First-principles data

Crystal	Space group	System	Theory	Remark	Result
Ge5Si2C	Cmm2	-	HSE06	-	density of states within about 0.2 eV of the Fermi energy 0.031 states/eV per atom
SrRuO3	I4/mcm	+1% uniaxial strain along [001]	r2SCAN	without LO-TO splitting	highest Γ-point phonon frequency 657 1/cm
ilmenite CdSnO3	R-3	-	PET-OMat-S (machine-learned potential)	-	lattice thermal conductivity at room temperature, averaged over x, y and z 6.019 W m-1 K-1; in-plane (⊥ c) lattice thermal conductivity at room temperature 6.568 W m-1 K-1; κL along the c axis at room temperature 4.920 W m-1 K-1; mean κ_lat of the monoisotopic crystal at room temperature 6.099 W m-1 K-1
PbGe2Si5	R3m	-	HSEsol	-	theoretical E_gap 0.00 eV
Pt2Cu2AsPS4	Cm, No. 8	at 12 gigapascals	vdW-DF3-opt1	-	volume per atom 15.7 Å³/atom
VW2	P-3m1	-	HSE06	doubtful: it includes the strain energy of another functional's geometry	enthalpy of formation -0.10 eV atom⁻¹
HfZrB4	Pmma, No. 51	superlattice, 2/2 stacking	HSE06	-	theoretical E_gap 0.00 eV
Li3Tl2Br5	C2/m, No. 12	+0.5% equibiaxial strain in (001)	r2SCAN	-	volume per atom 28.0 Å³/atom
SiN	Pnnm	-	r2SCAN	-	total (electronic + ionic) dielectric constant 7.8
CdHg4Zn3Se8	R3m	-	PET-OMat-S (machine-learned potential)	-	elastic constant C44 16.62 GPa; ν (Hill average) 0.325; longitudinal wave speed cL in a polycrystal 3.289 km/s; speed of sound (shear waves, polycrystal) 1.674 km/s; elastic Debye temperature θD 184.1 K
Na3AsSe4	I-43m	on the lattice of Na3PSe4	r2SCAN	-	theoretical E_gap 0.86 eV
MgZn2SSe2	Cmc21, No. 36	-	HSE06	-	Γ-point frequency of the computational cell's topmost phonon branch 336.9 1/cm